Calculated properties

Q: What does optB88-vdW//rev-vdW-DF2 give for CH3CH2I* → CH3CHI* + H* on Ru(0001) precovered with 1.3 dmbd nm⁻² (1.59 nm² cell, dmbd: 2,3-dimethylbutadiene) (remark: the same calculation in rev-vdW-DF2 missed its lab check on clean surfaces' barriers; only an estimate, as no saddle converged; the clean surface's cell may differ in width; the clean surface's value is doubtful; further bonds break past the saddle; the top lies below the separated reactants or products)?
A: The energy of the transition state less that on the clean surface, both relative to the gas is 0.64 eV.

Task: estimate the RPBE//rev-vdW-DF2 result for the reaction Rh(acac)(cod)* → Rh(acac)* + cod* on Rh(211) precovered with 4.5 Si per nm² (1.78 nm² cell, acac: acetylacetonate, cod: 1,5-cyclooctadiene) (remark: the clean surface was searched harder than the layer; DFT didn't follow the whole path; it binds differently on the clean surface).
Answer: energy of the transition state less that on the clean surface, both relative to the gas 0.97 eV